Ti4AlCN2 [P63/mmc] / r²SCAN / ρ(300 K): 97.0 μΩ cm